Computed values

Q: What does PBEsol with the coupling to phonons give for LaPd2Ga3 in P6/mmm?
A: The Sommerfeld coefficient γ is 8.60 mJ/(mol K²).

Task: estimate the PBEsol with the coupling to phonons result for TcBe2 in P63/mmc.
Answer: Sommerfeld coefficient γ 4.19 mJ/(mol K²)

Q: What does PBEsol with the coupling to phonons give for Li3In2 in R-3m?
A: The Sommerfeld coefficient γ is 3.25 mJ/(mol K²).

Task: estimate the PBEsol with the coupling to phonons result for SrYAl2Si2 in P63/mmc.
Answer: Sommerfeld coefficient γ 6.07 mJ/(mol K²)